{"compound": "Sn6SiC", "space_group": "P3m1", "system": "+1.5% biaxial strain in the (0001) plane", "method": "r2SCAN", "strain normal to the (0001) plane [%]": -0.695}
{"compound": "D019 Ni3Sn", "system": "ε_biax = +0.8% in the (0001) plane", "method": "r2SCAN", "strain normal to the (0001) plane [%]": -0.587}
{"compound": "kotulskite (PdTe)", "space_group": "P63/mmc", "system": "+0.5% biaxial strain in the (0001) plane", "method": "r2SCAN", "strain normal to the (0001) plane [%]": -0.515}
{"compound": "ordered Mg0.125Zn0.875O", "space_group": "P3m1", "system": "ε_biax = -1.5% in the (0001) plane", "method": "r2SCAN", "strain normal to the (0001) plane [%]": 1.505}
{"compound": "CsNa2BiBr6", "space_group": "R3", "system": "ε_biax = -2.4% in the (0001) plane", "method": "r2SCAN", "strain normal to the (0001) plane [%]": 2.248}
{"compound": "CrTiSi3C5", "space_group": "P3m1", "system": "ε_biax = +1% in the (0001) plane", "method": "r2SCAN", "strain normal to the (0001) plane [%]": -0.501}
{"compound": "ordered Cd0.4Mg0.6S0.4Te0.6", "space_group": "R3m", "system": "ε_biax = +1% in the (0001) plane", "method": "HSE06", "strain normal to the (0001) plane [%]": -0.750}
{"compound": "SrAl2C2", "space_group": "P-3m1", "system": "ε_biax = +0.5% in the (0001) plane", "method": "r2SCAN", "strain normal to the (0001) plane [%]": -0.171}